Compound	Symmetry	Case	Method	Remark	Result
RuRhZnSn	F-43m	(100) surface plane, RuRh-terminated, with ZnSn beneath	r²SCAN	-	work function 4.1 eV
4H-SrMnO3	P63/mmc	(10-12) surface, ending in half a plane of O over Mn	r²SCAN+U	-	theoretical surface gap 1.64 eV
zinc-blende BN	-	complex of the B vacancy and a Be atom occupying a B lattice site (V_{B}–Be_{B})	r²SCAN	Be_B–v_B(-3) may not be converged; Be_B–v_B can rearrange into a lower defect	pairing energy (isolated defects minus complex) for (Be_{B}–V_{B})′′′ from Be_{B}′ + V_{B}′′ -1.12 eV
InAlN2	Pna21	N antisite on the Al site (N_{Al})	r²SCAN with HSE06 band edges	-	ZPL energy for electron capture by the +2 charge state 1.83 eV; relaxation energy for electron capture in charge state +2 1.95 eV; average phonon energy for electron capture in charge state +2 13 meV; lower-bound estimate of the Huang–Rhys parameter S for electron trapping in charge state +2 145.6; classical barrier for electron capture by multiphonon emission at a center of charge +2 0.00 eV
LiHo3Ge2O8F2	C2/c	Al atom occupying a Ge lattice site (Al_{Ge})	HSE	4f levels left out	(0/1-) defect level above the top of the valence band 1.20 eV; (0/1-) defect level below the bottom of the conduction band 4.98 eV
4H-SiC	P63mc	Si vacancy	HSE	v_Si(-4) may not be converged; v_Si can rearrange into a lower defect	total magnetic moment in charge state -4 0 μ_B
Ca2Pd2Ga	C2/c	(001) surface plane, Ga-terminated, with Ca beneath and, on the other side, Ca-terminated, with 2 Pd beneath	r²SCAN	-	mean surface excess energy per unit area 1.10 J m⁻²; mean tensile surface stress averaged over in-plane directions 1.1 N/m
low-temperature Ag7PS6 argyrodite	-	(110) surface plane, AgS2-terminated, with 2 Ag beneath, from the bulk band edges	HSE	-	electron affinity (EA) 4.1 eV